Simulation summary

Ir (Fm-3m), free-standing 0.77 nm thick (100) film, 4 atomic layers, with 6.7 N atoms/nm² adsorbed in an ordered layer on the top face, 300 K, current along [011]
functional: DFT (r2SCAN)
remark: not checked against measurements
ballistic conductance normalised to width: 11.4 G₀/nm
ballistic electrical conductance divided by cross-section area: 1.14 ×10¹⁵ S/m²
ratio of ballistic conductance per cross-sectional area to that of the bulk: 0.570
(σ/τ)/(σ/τ)_bulk at equal constant τ: 0.396
ballistic conductance normalised by that of the bare film for the same transport direction: 0.515

MoSi2 (I4/mmm), free-standing 0.59 nm thick (101) film, 6 atomic layers, both faces Si-terminated and cut 0.99 Å above the next Mo layer, with 7.4 O atoms/nm² adsorbed in an ordered layer on the top face, 300 K, current along [010]
functional: PBEsol on rescaled r²SCAN geometries
remark: not checked against measurements
ballistic conductance normalised to width: 5.07 G₀/nm
ballistic electrical conductance divided by cross-section area: 0.665 ×10¹⁵ S/m²
ratio of ballistic conductance per cross-sectional area to that of the bulk: 5.65
(σ/τ)/(σ/τ)_bulk at equal constant τ: 2.80
ballistic conductance normalised by that of the bare film for the same transport direction: 0.989

Ag (Fm-3m), free-standing 3.08 nm thick (100) film, 15 atomic layers, 300 K, current along [001]
functional: RPBE on rescaled r²SCAN geometries
remark: not checked against measurements
width-normalized ballistic conductance at ΔE_F = -0.2 eV: 32.3 G₀/nm
width-normalized ballistic conductance at ΔE_F = -0.1 eV: 32.2 G₀/nm
width-normalized ballistic conductance at ΔE_F = +0.1 eV: 31.5 G₀/nm
width-normalized ballistic conductance at ΔE_F = +0.2 eV: 32.1 G₀/nm

MoP (P-6m2), free-standing 0.48 nm thick (0001) film, 3 atomic layers, both faces Mo-terminated, 300 K, current along [1-100]
functional: DFT (r2SCAN)
remark: not checked against measurements
ballistic conductance normalised to width: 7.32 G₀/nm
ballistic electrical conductance divided by cross-section area: 1.19 ×10¹⁵ S/m²
ratio of ballistic conductance per cross-sectional area to that of the bulk: 2.00
(σ/τ)/(σ/τ)_bulk at equal constant τ: 1.55

NiSi (Pnma), free-standing 1.11 nm thick (001) film, 16 atomic layers, both faces Si-terminated and cut 0.59 Å above the next Ni layer, 300 K, current along [100]
functional: RPBE on rescaled r²SCAN geometries
remark: not checked against measurements
width-normalized ballistic conductance at ΔE_F = -0.2 eV: 7.01 G₀/nm
width-normalized ballistic conductance at ΔE_F = -0.1 eV: 6.27 G₀/nm
width-normalized ballistic conductance at ΔE_F = +0.1 eV: 6.40 G₀/nm
width-normalized ballistic conductance at ΔE_F = +0.2 eV: 7.84 G₀/nm

ruthenium aluminide (RuAl) (Pm-3m), freestanding 2.95-nm-thick (110)-oriented thin film, 14-atomic-layer slab, ordered N adsorption on the top side at a coverage of 7.9 × 10¹⁴ atoms/cm², conduction along [1-10] at 300 K
functional: PBEsol on rescaled r²SCAN geometries
remark: not checked against measurements; functionals differ widely on its moments
width-normalized ballistic conductance at ΔE_F = -0.2 eV: 32.4 G₀/nm
width-normalized ballistic conductance at ΔE_F = -0.1 eV: 30.9 G₀/nm
width-normalized ballistic conductance at ΔE_F = +0.1 eV: 27.0 G₀/nm
width-normalized ballistic conductance at ΔE_F = +0.2 eV: 23.9 G₀/nm

CoAl (Pm-3m), free-standing 1.22 nm thick (111) film, 15 atomic layers, both faces Al-terminated, 300 K, current along [10-1]
functional: r²SCAN on rescaled PBEsol geometries
remark: not checked against measurements
ballistic conductance normalised to width: 8.65 G₀/nm
ballistic electrical conductance divided by cross-section area: 0.549 ×10¹⁵ S/m²
ratio of ballistic conductance per cross-sectional area to that of the bulk: 1.45
(σ/τ)/(σ/τ)_bulk at equal constant τ: 1.07

tantalum phosphide (TaP) (I41md), freestanding 0.65-nm-thick (112)-oriented thin film, 6-atomic-layer slab, asymmetrically terminated, topmost layer Ta, 300 K, J ∥ [11-1]
functional: PBEsol + non-self-consistent spin-orbit coupling on rescaled r²SCAN geometries
remark: not checked against measurements; functionals differ widely on its moments
ballistic conductance normalised to width: 2.47 G₀/nm
ballistic electrical conductance divided by cross-section area: 0.295 ×10¹⁵ S/m²
ratio of ballistic conductance per cross-sectional area to that of the bulk: 12.5
(σ/τ)/(σ/τ)_bulk at equal constant τ: 7.05

tantalum (Ta) (Im-3m), freestanding 0.47-nm-thick (110)-oriented thin film, 2 ML, T = 300 K, I ∥ [1-1-1]
functional: RPBE on rescaled r²SCAN geometries
remark: not checked against measurements
ballistic conductance normalised to width: 10.5 G₀/nm
ballistic electrical conductance divided by cross-section area: 1.72 ×10¹⁵ S/m²
ratio of ballistic conductance per cross-sectional area to that of the bulk: 1.02
(σ/τ)/(σ/τ)_bulk at equal constant τ: 0.881

scandium trialuminide (Al3Sc) (Pm-3m), freestanding 0.72-nm-thick (110)-oriented thin film, thickness 5 atomic layers, two Al-terminated surfaces, T = 300 K, I ∥ [1-10]
functional: DFT (r2SCAN)
remark: not checked against measurements
width-normalized ballistic conductance at ΔE_F = -0.2 eV: 4.96 G₀/nm
width-normalized ballistic conductance at ΔE_F = -0.1 eV: 6.02 G₀/nm
width-normalized ballistic conductance at ΔE_F = +0.1 eV: 6.08 G₀/nm
width-normalized ballistic conductance at ΔE_F = +0.2 eV: 6.02 G₀/nm

molybdenum (Mo) (Im-3m), freestanding 2.9-nm-thick (110)-oriented thin film, 13-atomic-layer slab, ordered N adsorption on the top side at a coverage of 7.1 × 10¹⁴ atoms/cm², conduction along [1-1-1] at 300 K
functional: DFT (r2SCAN)
remark: not checked against measurements
width-normalized ballistic conductance at ΔE_F = -0.2 eV: 36.4 G₀/nm
width-normalized ballistic conductance at ΔE_F = -0.1 eV: 37.3 G₀/nm
width-normalized ballistic conductance at ΔE_F = +0.1 eV: 36.1 G₀/nm
width-normalized ballistic conductance at ΔE_F = +0.2 eV: 39.7 G₀/nm

titanium disilicide (TiSi2) (Fddd), freestanding 0.85-nm-thick (001)-oriented thin film, a < b < c, 4 atomic layers thick, T = 300 K, transport along [1-10]
functional: RPBE on rescaled r²SCAN geometries
remark: not checked against measurements
width-normalized ballistic conductance at ΔE_F = -0.2 eV: 6.16 G₀/nm
width-normalized ballistic conductance at ΔE_F = -0.1 eV: 6.75 G₀/nm
width-normalized ballistic conductance at ΔE_F = +0.1 eV: 7.70 G₀/nm
width-normalized ballistic conductance at ΔE_F = +0.2 eV: 8.27 G₀/nm

ruthenium (Ru) (P63/mmc), freestanding 1.35-nm-thick (11-20)-oriented thin film, 10 ML, T = 300 K, I ∥ [1-100]
functional: DFT (r2SCAN)
remark: not checked against measurements; magnetic here, unlike the bulk, perhaps spuriously; functionals differ widely on its moments
ballistic conductance normalised to width: 13.1 G₀/nm
ballistic electrical conductance divided by cross-section area: 0.749 ×10¹⁵ S/m²
ratio of ballistic conductance per cross-sectional area to that of the bulk: 0.533
(σ/τ)/(σ/τ)_bulk at equal constant τ: 0.238
ratio of majority-spin to total ballistic conductance: 55 %

Ru2 Si1 (Pnma), freestanding 0.62-nm-thick (001)-oriented thin film, 10 atomic layers thick, terminated on each side by Si 0.24 Å above the next Ru plane before relaxation, current in the [100] direction at 300 K
functional: DFT (r2SCAN)
remark: not checked against measurements
width-normalized ballistic conductance at ΔE_F = -0.2 eV: 4.81 G₀/nm
width-normalized ballistic conductance at ΔE_F = -0.1 eV: 4.41 G₀/nm
width-normalized ballistic conductance at ΔE_F = +0.1 eV: 5.88 G₀/nm
width-normalized ballistic conductance at ΔE_F = +0.2 eV: 6.06 G₀/nm

Al1 Ir1 (Pm-3m), freestanding 0.64-nm-thick (110)-oriented thin film, 3-atomic-layer slab, ordered Cl adsorption on the top side at a coverage of 7.9 × 10¹⁴ atoms/cm², conduction along [001] at 300 K
functional: PBEsol on rescaled r²SCAN geometries
remark: not checked against measurements; the adsorbed atoms are so close that they probably repel and overlap
width-normalized ballistic conductance at ΔE_F = -0.2 eV: 7.93 G₀/nm
width-normalized ballistic conductance at ΔE_F = -0.1 eV: 7.84 G₀/nm
width-normalized ballistic conductance at ΔE_F = +0.1 eV: 6.51 G₀/nm
width-normalized ballistic conductance at ΔE_F = +0.2 eV: 6.24 G₀/nm

tungsten (W) (Im-3m), freestanding 0.67-nm-thick (110)-oriented thin film, 3-atomic-layer slab, ordered N adsorption on the top side at a coverage of 7 × 10¹⁴ atoms/cm², conduction along [1-1-1] at 300 K
functional: PBEsol + non-self-consistent spin-orbit coupling on rescaled r²SCAN geometries
remark: not checked against measurements
ballistic conductance normalised to width: 7.55 G₀/nm
ballistic electrical conductance divided by cross-section area: 0.874 ×10¹⁵ S/m²
ratio of ballistic conductance per cross-sectional area to that of the bulk: 1.01
(σ/τ)/(σ/τ)_bulk at equal constant τ: 0.613
ballistic conductance normalised by that of the bare film for the same transport direction: 0.639

Al1 Pt1 (P213), freestanding 2.93-nm-thick (100)-oriented thin film, 24-atomic-layer slab, Al/Pt termination on both sides, each cleaved 0.92 Å above the next Al/Pt layer, in-plane current along the less conductive <100> direction at 300 K
functional: PBEsol on rescaled r²SCAN geometries
remark: not checked against measurements
width-normalized ballistic conductance at ΔE_F = -0.2 eV: 10.6 G₀/nm
width-normalized ballistic conductance at ΔE_F = -0.1 eV: 7.43 G₀/nm
width-normalized ballistic conductance at ΔE_F = +0.1 eV: 6.61 G₀/nm
width-normalized ballistic conductance at ΔE_F = +0.2 eV: 7.21 G₀/nm

nickel disilicide (NiSi2) (Fm-3m), freestanding 1.71-nm-thick (110)-oriented thin film, 9 ML, T = 300 K, I ∥ [1-10]
functional: PBEsol on rescaled r²SCAN geometries
remark: not checked against measurements
ballistic conductance normalised to width: 10.1 G₀/nm
ballistic electrical conductance divided by cross-section area: 0.454 ×10¹⁵ S/m²
ratio of ballistic conductance per cross-sectional area to that of the bulk: 0.778
(σ/τ)/(σ/τ)_bulk at equal constant τ: 0.604

cobalt monosilicide (CoSi) (P213), freestanding 1.1-nm-thick (100)-oriented thin film, at 300 K, transport along the better-conducting in-plane <100> axis, 20 atomic layers thick, two Co/Si surfaces each cut 0.87 Å above the adjacent Co/Si layer
functional: PBEsol + non-self-consistent spin-orbit coupling on rescaled r²SCAN geometries
remark: not checked against measurements; functionals differ widely on its moments
width-normalized ballistic conductance at ΔE_F = -0.2 eV: 4.16 G₀/nm
width-normalized ballistic conductance at ΔE_F = -0.1 eV: 3.14 G₀/nm
width-normalized ballistic conductance at ΔE_F = +0.1 eV: 4.34 G₀/nm
width-normalized ballistic conductance at ΔE_F = +0.2 eV: 3.86 G₀/nm

niobium arsenide (NbAs) (I41md), freestanding 1.77-nm-thick (001)-oriented thin film, 12 atomic planes, different top and bottom terminations (top: Nb), 300 K, current flow in the better-conducting in-plane ⟨100⟩ direction
functional: PBEsol on rescaled r²SCAN geometries
remark: not checked against measurements
width-normalized ballistic conductance at ΔE_F = -0.2 eV: 9.81 G₀/nm
width-normalized ballistic conductance at ΔE_F = -0.1 eV: 8.71 G₀/nm
width-normalized ballistic conductance at ΔE_F = +0.1 eV: 5.85 G₀/nm
width-normalized ballistic conductance at ΔE_F = +0.2 eV: 5.29 G₀/nm

Cu (Fm-3m), free-standing 2.28 nm thick (110) film, 18 atomic layers, 300 K, current along [1-10]
functional: DFT (r2SCAN)
remark: not checked against measurements
ballistic conductance normalised to width: 34.1 G₀/nm
ballistic electrical conductance divided by cross-section area: 1.16 ×10¹⁵ S/m²
ratio of ballistic conductance per cross-sectional area to that of the bulk: 0.988
(σ/τ)/(σ/τ)_bulk at equal constant τ: 0.936

nickel monoaluminide (NiAl) (Pm-3m), freestanding 1.29-nm-thick (100)-oriented thin film, conduction along [010] at 300 K, ordered array of 6.1 nitrogen adatoms per nm² on the upper face of 9 atomic layers ending in aluminum on both sides
functional: PBEsol on rescaled r²SCAN geometries
remark: not checked against measurements
ballistic conductance normalised to width: 13.8 G₀/nm
ballistic electrical conductance divided by cross-section area: 0.832 ×10¹⁵ S/m²
ratio of ballistic conductance per cross-sectional area to that of the bulk: 0.836
(σ/τ)/(σ/τ)_bulk at equal constant τ: 0.723
ballistic conductance normalised by that of the bare film for the same transport direction: 0.869

WC (P-6m2), free-standing 2.98 nm thick (0001) film, 21 atomic layers, both faces W-terminated, 300 K, current along [11-20]
functional: PBEsol + non-self-consistent spin-orbit coupling on rescaled r²SCAN geometries
remark: not checked against measurements
width-normalized ballistic conductance at ΔE_F = -0.2 eV: 15.7 G₀/nm
width-normalized ballistic conductance at ΔE_F = -0.1 eV: 14.6 G₀/nm
width-normalized ballistic conductance at ΔE_F = +0.1 eV: 11.4 G₀/nm
width-normalized ballistic conductance at ΔE_F = +0.2 eV: 10.6 G₀/nm

osmium (Os) (P63/mmc), freestanding 0.41-nm-thick (11-20)-oriented thin film, 3 ML, T = 300 K, I ∥ [1-100]
functional: DFT (r2SCAN)
remark: not checked against measurements; magnetic here, unlike the bulk, perhaps spuriously; functionals differ widely on its moments; another spin state competes
width-normalized ballistic conductance at ΔE_F = -0.2 eV: 3.78 G₀/nm
width-normalized ballistic conductance at ΔE_F = -0.1 eV: 3.26 G₀/nm
width-normalized ballistic conductance at ΔE_F = +0.1 eV: 3.53 G₀/nm
width-normalized ballistic conductance at ΔE_F = +0.2 eV: 4.63 G₀/nm

cobalt disilicide (CoSi2) (Fm-3m), freestanding 1.24-nm-thick (100)-oriented thin film, conduction along [011] at 300 K, ordered array of 7.1 fluorine adatoms per nm² on the upper face of 9 atomic layers ending in silicon on both sides
functional: RPBE on rescaled r²SCAN geometries
remark: not checked against measurements
width-normalized ballistic conductance at ΔE_F = -0.2 eV: 12.7 G₀/nm
width-normalized ballistic conductance at ΔE_F = -0.1 eV: 12.4 G₀/nm
width-normalized ballistic conductance at ΔE_F = +0.1 eV: 11.8 G₀/nm
width-normalized ballistic conductance at ΔE_F = +0.2 eV: 10.5 G₀/nm

rhodium (Rh) (Fm-3m), freestanding 0.76-nm-thick (100)-oriented thin film, 4-atomic-layer slab, ordered F adsorption on the top side at a coverage of 6.9 × 10¹⁴ atoms/cm², conduction along [001] at 300 K
functional: RPBE on rescaled r²SCAN geometries
remark: not checked against measurements; functionals differ widely on its moments
width-normalized ballistic conductance at ΔE_F = -0.2 eV: 17.0 G₀/nm
width-normalized ballistic conductance at ΔE_F = -0.1 eV: 16.1 G₀/nm
width-normalized ballistic conductance at ΔE_F = +0.1 eV: 13.6 G₀/nm
width-normalized ballistic conductance at ΔE_F = +0.2 eV: 13.0 G₀/nm

gold (Au) (Fm-3m), freestanding 1.75-nm-thick (110)-oriented thin film, 12 ML, T = 300 K, I ∥ [001]
functional: RPBE on rescaled r²SCAN geometries
remark: not checked against measurements
width-normalized ballistic conductance at ΔE_F = -0.2 eV: 15.9 G₀/nm
width-normalized ballistic conductance at ΔE_F = -0.1 eV: 16.0 G₀/nm
width-normalized ballistic conductance at ΔE_F = +0.1 eV: 16.5 G₀/nm
width-normalized ballistic conductance at ΔE_F = +0.2 eV: 16.7 G₀/nm

palladium silicide (Pd2Si) (P-62m), freestanding 0.32-nm-thick (11-20)-oriented thin film, thickness: 5 atomic layers, non-equivalent faces, top termination: Pd, cut 0.44 Å above the next Pd layer, T = 300 K, J ∥ [1-100]
functional: RPBE on rescaled r²SCAN geometries
remark: not checked against measurements
ballistic conductance normalised to width: 1.87 G₀/nm
ballistic electrical conductance divided by cross-section area: 0.443 ×10¹⁵ S/m²
ratio of ballistic conductance per cross-sectional area to that of the bulk: 1.25
(σ/τ)/(σ/τ)_bulk at equal constant τ: 0.710

platinum (Pt) (Fm-3m), freestanding 0.69-nm-thick (110)-oriented thin film, 5 ML, T = 300 K, I ∥ [001]
functional: DFT-PBEsol
remark: not checked against measurements
width-normalized ballistic conductance at ΔE_F = -0.2 eV: 14.0 G₀/nm
width-normalized ballistic conductance at ΔE_F = -0.1 eV: 16.1 G₀/nm
width-normalized ballistic conductance at ΔE_F = +0.1 eV: 14.2 G₀/nm
width-normalized ballistic conductance at ΔE_F = +0.2 eV: 12.2 G₀/nm

niobium (Nb) (Im-3m), freestanding 0.67-nm-thick (111)-oriented thin film, 7 ML, T = 300 K, I ∥ [1-21]
functional: PBEsol + non-self-consistent spin-orbit coupling on rescaled r²SCAN geometries
remark: not checked against measurements; functionals differ widely on its moments
width-normalized ballistic conductance at ΔE_F = -0.2 eV: 7.15 G₀/nm
width-normalized ballistic conductance at ΔE_F = -0.1 eV: 5.49 G₀/nm
width-normalized ballistic conductance at ΔE_F = +0.1 eV: 6.27 G₀/nm
width-normalized ballistic conductance at ΔE_F = +0.2 eV: 6.30 G₀/nm

niobium phosphide (NbP) (I41md), freestanding 0.44-nm-thick (112)-oriented thin film, 4-atomic-layer slab, asymmetrically terminated, topmost layer Nb, 300 K, J ∥ [11-1]
functional: PBEsol + non-self-consistent spin-orbit coupling on rescaled r²SCAN geometries
remark: not checked against measurements; very sensitive to the Fermi level
width-normalized ballistic conductance at ΔE_F = -0.2 eV: 3.59 G₀/nm
width-normalized ballistic conductance at ΔE_F = -0.1 eV: 1.56 G₀/nm
width-normalized ballistic conductance at ΔE_F = +0.1 eV: 1.49 G₀/nm
width-normalized ballistic conductance at ΔE_F = +0.2 eV: 2.66 G₀/nm

tungsten disilicide (WSi2) (I4/mmm), freestanding 2.27-nm-thick (110)-oriented thin film, 10 ML, T = 300 K, I ∥ [1-10]
functional: DFT (r2SCAN)
remark: not checked against measurements
ballistic conductance normalised to width: 8.12 G₀/nm
ballistic electrical conductance divided by cross-section area: 0.277 ×10¹⁵ S/m²
ratio of ballistic conductance per cross-sectional area to that of the bulk: 2.11
(σ/τ)/(σ/τ)_bulk at equal constant τ: 1.06